First-principles data

SevenNet-l3i5 (machine-learned potential) gives Ba substituting for K (8-fold site) in K2As3 in Fmmm (1 in 12) a substitution energy of -1.1 eV.
BEEF-vdW gives a Bi dopant on a Sn site (Bi_Sn) (site 2 of 2) in tetragonal SnSi3 in P-4m2 (1 in 6) a substitution energy of 1.1 eV.
LDA+SOC gives Ga substituting for Ge in Mg4Ir2GeSi in P-6m2 (1 in 4) (remark: doubtful: it includes the strain energy of another functional's geometry) a substitution energy of 0.2 eV.
PET-OMat-S (machine-learned potential) predicts that Ti substituting for Y (next to 3 Ca, 12 Mg and 1 Y) in CaMg8Y3 in P3m1 (1 in 9) has a substitution energy of 1.6 eV.